Computed values

According to HSE06 hybrid DFT, Cd2SF2 (P-3m1) has a theoretical minimum direct band gap of 2.24 eV. At the HSE06 hybrid DFT level, cadmium pyrotantalate (No. 227) shows a theoretical minimum direct band gap of 4.09 eV and a theoretical band gap with SOC of 3.62 eV. In the lab, it shows a band gap of 3.35 eV. At the HSE06 hybrid DFT level, LiScHf2S6 (P-31m) shows a theoretical minimum direct band gap of 2.83 eV and a theoretical band gap with SOC of 2.07 eV. According to HSE06 hybrid DFT, BiCo2S2Sb (No. 4) has a theoretical minimum direct band gap of 1.31 eV. At the HSE06 hybrid DFT level, Si5O4Se6 (P42/m) shows a theoretical minimum direct band gap of 3.86 eV and a theoretical band gap with SOC of 3.85 eV. At the HSE06 hybrid DFT level, LiSrCaMg2AlN4 (C2/m) shows a theoretical minimum direct band gap of 2.73 eV. At the HSE06 hybrid DFT level, CaLuAl3O7 (P-1) shows a theoretical minimum direct band gap of 5.81 eV, a D_calc of 3.95 g/cm³ and an energy relative to competing phases of 61 meV per atom. At the r²SCAN+U level, NiO7P2Ra (No. 14) shows a theoretical minimum direct band gap of 3.79 eV.